{"compound": "cubic PdMn3C", "space_group": "Pm-3m, #221", "method": "PBEsol", "remark": "not the ground state; without LO-TO splitting", "highest-frequency Γ mode without LO–TO splitting [cm-1]": 665}